monoclinic C13H8ClNO4 (Cc) | r2SCAN+rVV10 | effective mass of electrons: 7.20 m₀
trigonal rubidium strontium copper chloride Rb3SrCu2Cl9 (P-3m1) | r2SCAN+rVV10 | effective mass of electrons: 2.50 m₀
triclinic MnYGeO5 (P-1) | r2SCAN+U | effective mass of electrons: 3.30 m₀
NiIrSe6 (P-1) | DFT (r2SCAN) | effective mass of electrons: 2.10 m₀
trigonal cesium lead cadmium bromide Cs3PbCd2Br9 (P-3m1) | r2SCAN+rVV10 | effective mass of electrons: 0.27 m₀
monoclinic C8H12N6O6 (P21/c) | r2SCAN+rVV10 | effective mass of electrons: 4.90 m₀
tetragonal lithium mercury iodide Li2HgI4 (I-42m) | r2SCAN+rVV10 | effective mass of electrons: 0.52 m₀
β-hafnium(IV) fluoride | DFT (r2SCAN) | effective mass of electrons: 1.20 m₀
orthorhombic potassium strontium copper chloride K2SrCuCl5 (Cmc21) | r2SCAN+rVV10 | effective mass of electrons: 0.45 m₀
trigonal AlCaAtO6 (P-31c) | DFT (r2SCAN) | effective mass of electrons: 0.75 m₀
monoclinic CrSbBr6 (C2) | r2SCAN+U+rVV10 | effective mass of electrons: 7.80 m₀
Sr2YBiO6 (C2/m) | DFT (r2SCAN) | effective mass of electrons: 0.55 m₀
hexagonal magnesium beryllium aluminum oxide Mg3BeAl8O16 (P63mc) | DFT (r2SCAN) | effective mass of electrons: 0.41 m₀
tetragonal PmOCl (P4/nmm) | DFT (r2SCAN) | effective mass of electrons: 0.52 m₀
SiH2ClF (Cmc21) | r2SCAN+rVV10 | effective mass of electrons: 0.66 m₀
P-gold monobromide | r2SCAN+rVV10 | effective mass of electrons: 0.67 m₀
monoclinic strontium lead cerium oxide Sr4PbCeO8 (P2/m) | DFT (r2SCAN) | effective mass of electrons: 0.89 m₀
monoclinic Ag(NO3)2 (argentic nitrate) (C2/c) | r2SCAN+rVV10 | effective mass of electrons: 1.70 m₀
rhombohedral sodium lithium manganese hydride NaLi2MnH6 (R3) | DFT (r2SCAN) | effective mass of electrons: 2.10 m₀
BaCa2Ti2O7 (I4/mmm) | DFT (r2SCAN) | effective mass of electrons: 0.69 m₀
orthorhombic potassium copper tantalum sulfide K2CuTaS4 (Fddd) | r2SCAN+rVV10 | effective mass of electrons: 2.10 m₀
triclinic PtSe2Br6 (P-1) | r2SCAN+rVV10 | effective mass of electrons: 0.53 m₀
rhombohedral yttrium scandium vanadium oxide Y2ScVO6 (R3) | r2SCAN+U | effective mass of electrons: 11.00 m₀
β-copper iodide (P63mc) | r2SCAN+rVV10 | effective mass of electrons: 0.19 m₀ [experiment: CuI (F-43m): electron mass 0.33 m_e]